r²SCAN run on Th3IrTe2 (P4/mmm) (remark: the magnetic order is undecided) finished: total magnetic moment per atom = 0.19 μ_B/atom
r²SCAN run on Ta2BC (Cmcm) finished: total magnetic moment per atom = 0.00 μ_B/atom
r2SCAN+rVV10 run on Y₃MgAl₂ (No. 164) finished: total magnetic moment per atom = 0.00 μ_B/atom
r²SCAN run on Sr₃Ga₂O₆ (No. 60) finished: total magnetic moment per atom = 0.00 μ_B/atom